With r²SCAN+rVV10, we obtain for Ba3Au2O6 (space group No. 12) (no spin) a density of 7.78 g/cm³ and a cohesive energy of 4.73 eV/atom.
Calculations on YGeB (space group No. 109) with r2SCAN yield a density of 6.05 g/cm³, an energy above competing phases of 250 meV/atom, a cohesive energy of 5.26 eV/atom and a states at Fermi level of 0.15 per eV per atom.
With r2SCAN, we obtain for La5Re2N9 (space group No. 139) a density of 8.40 g/cm³, an energy above competing phases of 59 meV/atom, a cohesive energy of 6.05 eV/atom and a states at Fermi level of 0.11 per eV per atom.
With r2SCAN, we obtain for P2BrCl7 (space group No. 4) a density of 2.18 g/cm³, an energy above competing phases of 35 meV/atom and a cohesive energy of 2.42 eV/atom.
With r2SCAN, we obtain for SrEuPI (space group No. 12) a density of 4.93 g/cm³, an energy above competing phases of 6 meV/atom, a cohesive energy of 3.82 eV/atom and a states at Fermi level of 0.16 per eV per atom.
With r2SCAN, we obtain for MnPdGa4 (space group No. 22) a density of 8.06 g/cm³, an energy above competing phases of 75 meV/atom, a cohesive energy of 3.36 eV/atom and a states at Fermi level of 0.21 per eV per atom.
Calculations on Tl4Sb2Te5 (space group No. 166) with r²SCAN+rVV10 yield a density of 7.65 g/cm³, a cohesive energy of 2.73 eV/atom and a states at Fermi level of 0.026 per eV per atom.
Calculations on Mn4Al5Cr3O16 (space group No. 10) with r²SCAN+U yield a density of 4.46 g/cm³ and an energy above competing phases of 0 meV/atom.
With r²SCAN+U, we obtain for BaFe3(PO4)3 (space group No. 74) a density of 4.12 g/cm³ and an energy above competing phases of -15 meV/atom.
With r2SCAN, we obtain for MoB (molybdenum monoboride) (space group No. 62) a density of 8.58 g/cm³, an energy above competing phases of 42 meV/atom, a cohesive energy of 6.39 eV/atom and a states at Fermi level of 0.52 per eV per atom. When MoB (α, I41/amd) is measured, the density is 8.65 g/cm³.
With r²SCAN+rVV10, we obtain for titania(B) a density of 3.74 g/cm³, an energy above competing phases of 13 meV/atom and a cohesive energy of 6.90 eV/atom. In the lab, it shows a density of 3.73 g/cm³ (TiO2(B), monoclinic). In the lab, TiO2 (rutile, P42/mnm) shows a cohesive energy of 6.6 eV per atom.
Calculations on Ti6Al2CO (space group P4/mnc) with r2SCAN yield a density of 4.35 g/cm³, a cohesive energy of 5.57 eV/atom and a states at Fermi level of 0.81 per eV per atom.
With r²SCAN+rVV10, we obtain for RbPtP (space group No. 187) a density of 6.88 g/cm³, an energy above competing phases of 130 meV/atom, a cohesive energy of 4.06 eV/atom and a states at Fermi level of 0.78 per eV per atom.
With r2SCAN, we obtain for Gd3CNH2 (space group No. 160) a density of 8.03 g/cm³, a cohesive energy of 5.06 eV/atom and a states at Fermi level of 0.06 per eV per atom.
Calculations on ThMn2P2 (space group No. 11) with r2SCAN yield a density of 8.28 g/cm³, a cohesive energy of 4.67 eV/atom and a states at Fermi level of 0.537 per eV per atom.
Calculations on RbMnCrCl6 (space group No. 146) with PBE yield a density of 2.89 g/cm³, an energy above competing phases of 105 meV/atom and a cohesive energy of 3.19 eV/atom.